{"formula": "Fe2Co4PbSi", "sg": "R-3m", "case": "biaxial ε_∥ = -0.5%, (0001) plane", "xc": "PBE", "calculated energy band gap [eV]": 0.00}
{"formula": "PbSi4CGe4", "sg": "R3m", "case": "at 3 GPa", "xc": "LDA", "D(E) averaged from about 0.2 eV below to about 0.2 eV above E_F [states/eV per atom]": 0.241}
{"formula": "PtCu4", "sg": "Immm", "xc": "EAM (force field)", "remark": "doubtful: it relaxed to a cell whose proportions differ from the given one's by over 8%", "lowest Γ-point phonon frequency excluding acoustic modes (imaginary reported as negative) [cm^-1]": 65.27}
{"formula": "BaSrF2Cl2", "sg": "Imma", "xc": "PBEsol", "calculated energy band gap [eV]": 5.51}
{"formula": "NaTiNBr", "sg": "R3m", "case": "biaxial ε_∥ = -1.5%, (0001) plane", "xc": "SCAN", "magnetic moment [μB per atom]": 0.25}
{"formula": "TiSiO4", "sg": "P2", "xc": "PBEsol0", "calculated E_g^dir [eV]": 6.037}
{"formula": "spinel zinc ferrite", "case": "ferromagnetic", "xc": "WC", "spin polarization P close to the Fermi level [%]": -4.78}
{"formula": "MgCdSn2O6", "sg": "R3", "xc": "PBE", "ΔE_f [eV atom⁻¹]": -1.72}
{"formula": "HgTe (mercury telluride)", "sg": "F-43m", "xc": "PBEsol", "bulk elastic modulus [GPa]": 42, "measured": "bulk modulus = 43 GPa (zincblende)"}
{"formula": "CsNaAu2", "sg": "P4/mmm", "xc": "PET-OMat-S (machine-learned potential)", "volume per atom [Å^3/atom]": 31.1}
{"formula": "FeAsS (iron arsenic sulfide)", "sg": "P21/c", "case": "+4.5% [100]/[010] shear strain", "xc": "GW (G0W0 from PBE)", "calculated E_g^dir [eV]": 1.090, "measured": "unstrained FeAsS (P21/c): band gap = 0.78 eV"}
{"formula": "KLaTi2O6", "sg": "I-42m", "case": "(001) biaxial strain, ε_∥ = +3%, ε_⊥ = 0", "xc": "HSE06", "calculated E_g^dir [eV]": 3.245}
{"formula": "ordered Si0.5Ge0.5", "sg": "Cm", "xc": "PET-OMAD-S (machine-learned potential)", "volume per atom [Å^3/atom]": 21.2}
{"formula": "Ge2Y2Te5", "sg": "P-3m1", "xc": "rev-vdW-DF2", "volume per atom [Å^3/atom]": 30.9}
{"formula": "MgSnSi2O7", "sg": "C2", "xc": "PBE0", "calculated energy band gap [eV]": 5.88}
{"formula": "wurtzite InP", "sg": "P63mc", "case": "+1.5% uniaxial strain along [0001]", "xc": "revPBE", "lowest Γ-point phonon frequency excluding acoustic modes (imaginary reported as negative) [cm^-1]": 55.80}